amorphous ternary oxide containing gallium and zinc in a mole ratio of 1 to 2, O atom (neighbours Zn at 1.90 Å (which has 4 O), Zn at 1.96 Å (4 O), Zn at 1.96 Å (4 O); 5.65 Å from the defect) at an O vacancy holding one H (charge 0; as H on metal; the missing O was bonded to 2 Ga and 1 Zn; nearest metals Zn at 1.6 Å, Ga at 2.0 Å, Ga at 2.6 Å, Ga at 3.2 Å and Zn at 3.2 Å); HSE06 on r2SCAN geometries (remark: not checked against measurements; a learned potential made the glass; it may ionize in a larger cell; this form is never the stable one in HSE06); ¹⁷O isotropic hyperfine coupling constant: -47.0 MHz; principal value of A(¹⁷O) with the smallest magnitude: -37.3 MHz; ¹⁷O HFC tensor principal value of intermediate magnitude: -37.4 MHz; largest-magnitude ¹⁷O A-tensor principal component: -66.4 MHz
am-Ga2O3, O atom (neighbours Ga at 1.87 Å (which has 3 O), Ga at 1.95 Å (5 O), Ga at 1.95 Å (4 O); 1.91 Å from the defect) at an O vacancy with one H 3.0 Å away (charge 0; as H on metal; the missing O was bonded to 3 Ga; the metals nearest to the vacant site are Ga at 1.2 Å, Ga at 1.8 Å, Ga at 2.5 Å, Ga at 3.1 Å and Ga at 3.2 Å); DFT-r2SCAN (remark: not checked against measurements; a learned potential made the glass; this form is never the stable one in HSE06); ¹⁷O isotropic hyperfine coupling constant: -35.6 MHz; principal value of A(¹⁷O) with the smallest magnitude: -20.2 MHz; ¹⁷O HFC tensor principal value of intermediate magnitude: -20.5 MHz; largest-magnitude ¹⁷O A-tensor principal component: -66.1 MHz